rev-vdW-DF2 predicts that monoclinic ordered HfS1.25Te0.75 [Pm] (uniaxially strained by +1.5% along [010]) has a calculated band gap Eg of 0.0 eV.
HSE06@PBE predicts that monoclinic GeSi2N4 [Pm] (under biaxial strain of +2% in the (001) plane) has a calculated band gap Eg of 4.5 eV.
HSE06@PBE predicts that In3AlO6 [R3] (+1.5% biaxial strain in the (11-20) plane) has a calculated band gap Eg of 3.2 eV.
DFT (PBEsol) gives NaAgTaNbO6 [R3] a calculated band gap Eg of 2.7 eV.
DFT (PBEsol) predicts that W2CoB2 [Immm] (-1% uniaxial strain along [100]) has a calculated band gap Eg of 0.0 eV.
HSE06@PBE predicts that protoenstatite (MgSiO3) has a calculated band gap Eg of 6.8 eV. In the lab, MgSiO3 (enstatite, Pbca) shows a band gap of 8.8 eV (300 K, normal-incidence specular reflectance).
DFT (PBE) gives a 2D form of HAlO2 (+2.4% in-plane uniaxial strain perpendicular to the shortest lattice vector, other dimensions fixed) a calculated band gap Eg of 4.3 eV.
r2SCAN+rVV10 predicts that orthorhombic LaPt [Cmcm] (lattice fixed to that of ZrPt) has a calculated band gap Eg of 0.0 eV.
DFT (PBEsol) gives ScInN2 [P3m1] (+1.5% biaxial strain in the (0001) plane, other dimensions held) a calculated band gap Eg of 1.3 eV.
r2SCAN+rVV10 gives trigonal NbMoS4 [P-3m1] (under biaxial strain of -0.8% in the (0001) plane) a calculated band gap Eg of 0.0 eV.
LDA (VWN) gives rhombohedral BaAl2HfO6 [R32] a calculated band gap Eg of 3.1 eV.
r2SCAN meta-GGA gives GeSi2O6 [C2] (+3% uniaxial strain along [100]) a calculated band gap Eg of 5.5 eV.